Simulation summary

Task: estimate the PBEsol result for Au2GaPb2 [Cmc21] (-0.75% uniaxial strain along [100]).
Answer: near-Fermi-level density of states (DOS, window half-width ≈ 0.2 eV) 0.308 states/eV per atom, energy relative to the unstrained structure 0.266 meV atom⁻¹ and σ_uniaxial (tensile > 0) -0.368 GPa

Q: What does PBEsol+SOC give for CoIrRu4 [P3m1] (-2.4% uniaxial strain along [11-20])?
A: The near-Fermi-level density of states (DOS, window half-width ≈ 0.2 eV) is 0.892 states/eV per atom, the highest spin moment of any atom is 1.222 μ_B and the maximum absolute local orbital moment is 0.056 μ_B.

Q: What does MS-B86bl give for Sr2TaO4 [I4/mmm] (+1.5% uniaxial strain along [100])?
A: The near-Fermi-level density of states (DOS, window half-width ≈ 0.2 eV) is 0.368 states/eV per atom, the energy relative to the unstrained structure is 2.343 meV atom⁻¹ and the σ_uniaxial (tensile > 0) is 3.457 GPa.

Q: What does r2SCAN give for Al5CuRu4 [P4/mmm] (-3% uniaxial strain along [100])?
A: The near-Fermi-level density of states (DOS, window half-width ≈ 0.2 eV) is 0.550 states/eV per atom, the energy relative to the unstrained structure is 8.772 meV atom⁻¹ and the σ_uniaxial (tensile > 0) is -7.327 GPa.

Q: What does GAM give for Sr2IrAl2 [C2/m] (on the lattice of Sr2IrGa2)?
A: The near-Fermi-level density of states (DOS, window half-width ≈ 0.2 eV) is 0.663 states/eV per atom.

Task: estimate the PBEsol result for SrLaRu2Si2 [P4mm].
Answer: near-Fermi-level density of states (DOS, window half-width ≈ 0.2 eV) 0.711 states/eV per atom, modulus of rigidity (Hill average) 39.49 GPa, Young's modulus E in the Hill approximation 95.86 GPa, elastic stiffness coefficient c11 180.1 GPa, elastic stiffness coefficient c12 67.28 GPa and elastic stiffness coefficient c13 29.40 GPa

Q: What does PBEsol give for PtBaN [P4_2/mmc] (+2.25% shear strain between [100] and [001])?
A: The near-Fermi-level density of states (DOS, window half-width ≈ 0.2 eV) is 0.282 states/eV per atom, the energy relative to the unstrained structure is 1.081 meV atom⁻¹ and the shear component of the stress tensor is 0.758 GPa.

Q: What does PBEsol give for Pt5S [C2/m]?
A: The near-Fermi-level density of states (DOS, window half-width ≈ 0.2 eV) is 0.825 states/eV per atom, the modulus of rigidity (Hill average) is 59.40 GPa, the Young's modulus E in the Hill approximation is 164.2 GPa, the isotropic Poisson ratio (VRH) is 0.383, the aggregate compressional wave velocity VP is 4.142 km/s and the transverse elastic wave velocity in the polycrystal is 1.806 km/s.

Q: What does r2SCAN give for V5Se4 [I4/m] (on the lattice of Ta5Se4) (remark: doubtful: this method may have relaxed the cell to another structure than the given one)?
A: The near-Fermi-level density of states (DOS, window half-width ≈ 0.2 eV) is 0.841 states/eV per atom.

Q: What does r2SCAN give for V2Ni3 [Cmcm]?
A: The near-Fermi-level density of states (DOS, window half-width ≈ 0.2 eV) is 0.824 states/eV per atom, the spin polarization near the Fermi level is 7.56 %, the modulus of rigidity (Hill average) is 74.18 GPa, the Young's modulus E in the Hill approximation is 199.7 GPa, the highest spin moment of any atom is 0.738 μ_B and the isotropic Poisson ratio (VRH) is 0.346.

Q: What does PBEsol give for PtGe3Ni2Si3 [Amm2]?
A: The near-Fermi-level density of states (DOS, window half-width ≈ 0.2 eV) is 0.394 states/eV per atom.

Q: What does r2SCAN give for GeMoSe3Te [Pm] (on the lattice of SnMoSe3Te)?
A: The near-Fermi-level density of states (DOS, window half-width ≈ 0.2 eV) is 0.392 states/eV per atom.

Q: What does PBEsol give for Fe2NpSi2 [I4/mmm] (+3% biaxial strain in the (001) plane)?
A: The near-Fermi-level density of states (DOS, window half-width ≈ 0.2 eV) is 2.048 states/eV per atom, the spin polarization near the Fermi level is 72.08 %, the highest spin moment of any atom is 3.140 μ_B, the energy relative to the unstrained structure is 23.09 meV atom⁻¹ and the average of the two in-plane principal stresses (tension taken as positive) is 8.961 GPa.

Task: estimate the LDA result for Pt2MoTe6 [C2/m].
Answer: near-Fermi-level density of states (DOS, window half-width ≈ 0.2 eV) 0.585 states/eV per atom, spin polarization near the Fermi level 8.74 % and highest spin moment of any atom 1.716 μ_B

Task: estimate the WC result for Ba4Pt2AuZn [P-6m2] (+2.4% biaxial strain in the (11-20) plane).
Answer: near-Fermi-level density of states (DOS, window half-width ≈ 0.2 eV) 0.647 states/eV per atom, energy relative to the unstrained structure 5.231 meV atom⁻¹ and average of the two in-plane principal stresses (tension taken as positive) 0.967 GPa

Task: estimate the rev-vdW-DF2 result for VHf2Se4Te2 [C2/m].
Answer: near-Fermi-level density of states (DOS, window half-width ≈ 0.2 eV) 0.566 states/eV per atom, spin polarization near the Fermi level 69.43 % and highest spin moment of any atom 1.410 μ_B

Q: What does r2SCAN give for Al6Cu3Co [P3m1]?
A: The near-Fermi-level density of states (DOS, window half-width ≈ 0.2 eV) is 0.173 states/eV per atom.

Task: estimate the TASK result for VTiNbS6 [R3] (on the lattice of VHfNbS6).
Answer: near-Fermi-level density of states (DOS, window half-width ≈ 0.2 eV) 0.359 states/eV per atom, spin polarization near the Fermi level 99.93 % and highest spin moment of any atom 1.805 μ_B

Task: estimate the LDA result for In5Lu3 [Cmmm].
Answer: near-Fermi-level density of states (DOS, window half-width ≈ 0.2 eV) 0.516 states/eV per atom

Task: estimate the LDA result for Sn2Te3 [R-3m] (+1.5% biaxial strain in the (0001) plane).
Answer: near-Fermi-level density of states (DOS, window half-width ≈ 0.2 eV) 0.404 states/eV per atom, energy relative to the unstrained structure 1.985 meV atom⁻¹ and average of the two in-plane principal stresses (tension taken as positive) 0.629 GPa

Q: What does OFR2 give for Ga2Y6CN [P4/mmm]?
A: The near-Fermi-level density of states (DOS, window half-width ≈ 0.2 eV) is 0.310 states/eV per atom.

Task: estimate the PBEsol result for Pt2Ni2Rh [C2/m].
Answer: near-Fermi-level density of states (DOS, window half-width ≈ 0.2 eV) 1.666 states/eV per atom, spin polarization near the Fermi level -10.49 % and highest spin moment of any atom 0.564 μ_B

Q: What does rev-vdW-DF2 give for Sn3S4Te2 [P3m1]?
A: The near-Fermi-level density of states (DOS, window half-width ≈ 0.2 eV) is 0.371 states/eV per atom.

Task: estimate the LDA+SOC result for MoCrN2 [P4/mmm].
Answer: near-Fermi-level density of states (DOS, window half-width ≈ 0.2 eV) 0.760 states/eV per atom, highest spin moment of any atom 2.030 μ_B and maximum absolute local orbital moment 0.040 μ_B

Task: estimate the PBEsol result for PbAlFe [I4mm] (remark: doubtful: two programs disagree under PBEsol).
Answer: near-Fermi-level density of states (DOS, window half-width ≈ 0.2 eV) 1.000 states/eV per atom, avg. Fermi velocity vF 2.521 10⁵ m/s, spin polarization near the Fermi level -32.90 %, modulus of rigidity (Hill average) 21.45 GPa, Young's modulus E in the Hill approximation 53.03 GPa and elastic stiffness coefficient c11 88.01 GPa

Q: What does SCAN give for IrGe [Pnma]?
A: The near-Fermi-level density of states (DOS, window half-width ≈ 0.2 eV) is 0.509 states/eV per atom.

Q: What does LDA give for HfAu2 [I4/mmm] (at 6 GPa)?
A: The near-Fermi-level density of states (DOS, window half-width ≈ 0.2 eV) is 0.478 states/eV per atom and the avg. Fermi velocity vF is 3.013 10⁵ m/s.

Q: What does SOGGA11 give for L12 TiCo3 [Pm-3m]?
A: The near-Fermi-level density of states (DOS, window half-width ≈ 0.2 eV) is 1.322 states/eV per atom, the avg. Fermi velocity vF is 2.125 10⁵ m/s, the spin polarization near the Fermi level is -66.31 % and the highest spin moment of any atom is 1.068 μ_B.

Q: What does PBEsol give for SrAgAs [I41md]?
A: The near-Fermi-level density of states (DOS, window half-width ≈ 0.2 eV) is 0.195 states/eV per atom, the modulus of rigidity (Hill average) is 26.33 GPa, the Young's modulus E in the Hill approximation is 68.60 GPa, the ΔE (vs. P-6m2 phase) is 19.76 meV atom⁻¹, the isotropic Poisson ratio (VRH) is 0.302 and the aggregate compressional wave velocity VP is 3.914 km/s.

Task: estimate the HSE06 result for Mn2CrGeS6 [R3] (+4.5% uniaxial strain along [0001]).
Answer: near-Fermi-level density of states (DOS, window half-width ≈ 0.2 eV) 0.168 states/eV per atom, spin polarization near the Fermi level 39.05 % and highest spin moment of any atom 3.815 μ_B

Task: estimate the OFR2 result for Al4Ni [I4/m] (+2.4% biaxial strain in the (001) plane).
Answer: near-Fermi-level density of states (DOS, window half-width ≈ 0.2 eV) 0.423 states/eV per atom

Q: What does LDA give for RuSr2S4 [I4/mmm]?
A: The near-Fermi-level density of states (DOS, window half-width ≈ 0.2 eV) is 0.704 states/eV per atom.